Crystal & Space group & Case & Functional & Work function Φ [eV] \\
\hline
MgMo4Ir5 & P4/mmm & (110) surface, 3.9 Å film & HSE03 & 4.57 \\
ZrTaAlC(10-10) & P6$_{3}$mc, No. 186 & slab thickness = 8.2 Å & DFT-r2SCAN & 4.03 \\